First-principles data

When Y$_{6}$Ni$_{2}$Sb [Immm] is calculated with r2SCAN, the absorption of a small sphere in water (400 to 700 nm) is 18 μm²/μm³ and the absorption of a small sphere in water (700 to 1350 nm) is 6.5 μm²/μm³.